| Formula | Space group | System | Theory | Remark | Result |
|---|---|---|---|---|---|
| TiCo5Ni4 | P4/mmm | - | PET-OMat-S (machine-learned potential) | without LO-TO splitting | highest Γ-point phonon frequency 255 cm^-1 |
| Mg2GeO4 | Fd-3m | at 5 GPa | r2SCAN+D3(BJ) | - | orientationally averaged effective hole mass (harmonic average) 0.951 m_e |
| CoRu<sub>3</sub>MoTi<sub>3</sub> | P4mm | +1% equibiaxial strain in (100) | r²SCAN | - | calculated band gap 0.00 eV |
| MoAu5 | P-62m | +2% biaxial strain in the (0001) plane | HSE | doubtful: the cells may be in different spin or electronic states, so their differences needn't come from the stated change | density of states within about 0.2 eV of the Fermi energy 0.387 states/eV per atom; near-E<sub>F</sub> spin polarization -4.58 %; largest local magnetic moment (spin contribution) 2.835 μ_B; strain energy per atom -5.274 meV/atom; mean in-plane normal stress in the tension-positive convention 0.056 GPa |
| In<sub>3</sub>LiSb<sub>2</sub>Te<sub>2</sub> | P-4m2 | - | GW (G0W0@HSE06) | - | calculated direct gap E<sub>g</sub>,dir 1.149 eV |
| Sr4SeTe3 | Cmmm | - | GLLB-SC | - | orientationally averaged effective hole mass (harmonic average) 0.457 m_e |
| CuCo | R-3m | at 10 GPa | GGA-PBEsol | - | average volume per atom 10.4 Å³/atom |
| Sn<sub>2</sub>S<sub>3</sub>Se | P-1 | -1.2% equibiaxial strain in (001) | HSE06+D3(BJ) | - | calculated direct gap E<sub>g</sub>,dir 1.598 eV |
| LiNa<sub>2</sub>SbS<sub>4</sub> | I-4 | using the Na<sub>2</sub>LiSbSe<sub>4</sub> cell parameters | r2SCANh | - | calculated direct gap E<sub>g</sub>,dir 3.172 eV |
| Au<sub>2</sub>Pt<sub>9</sub>Cr | P4/mmm | - | HSE | - | magnetization M 0.46 Bohr magnetons per atom |
| h-BN | P63/mmc | - | r2SCAN+rVV10 | doubtful | orientationally averaged effective hole mass (harmonic average) 1.008 m_e |
| Mg2Ni2Si3 | C2/m | at 8 GPa | r²SCAN | - | density of states within about 0.2 eV of the Fermi energy 0.265 states/eV per atom |
| Cu3IrZn8 | Pm-3m | - | PET-OMat-S (machine-learned potential) | without LO-TO splitting | highest Γ-point phonon frequency 199 cm^-1 |
| PdCoIr<sub>2</sub>Si<sub>2</sub> | P3m1 | - | optB88-vdW | - | density of states within about 0.4 eV of the Fermi energy 0.659 states/eV per atom; near-E<sub>F</sub> spin polarization -24.24 %; largest local magnetic moment (spin contribution) 1.017 μ_B |
| Zr<sub>2</sub>Al<sub>2</sub>Se<sub>3</sub>S<sub>3</sub> | Pm | - | LDA | - | calculated band gap 0.00 eV |
| Ti3NbAl12 | Im-3m | - | HSE | - | density of states within about 0.4 eV of the Fermi energy 0.448 states/eV per atom |
| In<sub>2</sub>Sn<sub>2</sub>Te<sub>5</sub> | P3m1 | P3m1 site ordering, fraction of unlike pairs = 36% | rMS-RPBEl | - | density of states within about 0.4 eV of the Fermi energy 0.328 states/eV per atom |
| AuCeGe | P6<sub>3</sub>mc | -1.6% equibiaxial strain in (11-20) | r²SCAN | - | calculated band gap 0.00 eV |
| Mg<sub>3</sub>Pt<sub>2</sub> | P-3m1 | - | PET-OMat-S (machine-learned potential) | - | average volume per atom 18.8 Å³/atom |
| Hf2S3Te | C2/m | +1% uniaxial strain along [010] | r2SCAN+D3(BJ) | - | strain energy per atom 0.824 meV/atom; uniaxial stress σ (positive in tension) 1.199 GPa |
| Mn<sub>4</sub>P<sub>3</sub> | C2/m | using the Mn<sub>4</sub>As<sub>3</sub> cell parameters | HISS | - | calculated band gap 0.00 eV |
| Sc<sub>2</sub>Si<sub>3</sub> | Immm | - | r²SCAN | - | theoretical density 3.414 g/cc; avg. NN distance r<sub>NN</sub> 2.560 Å; unit cell dimension a 3.725 Å; unit cell dimension b 5.736 Å; c lattice constant 7.928 Å; average first-shell bond length around the Si site 2.695 Å |
| SrGe<sub>2</sub>I<sub>6</sub> | C2/m | -2% equibiaxial strain in (001) | r²SCAN | doubtful | orientationally averaged effective hole mass (harmonic average) 0.975 m_e |
| Al<sub>6</sub>In<sub>2</sub>As<sub>7</sub>P | P3m1 | - | SCAN+rVV10 | - | orientationally averaged effective hole mass (harmonic average) 0.275 m_e |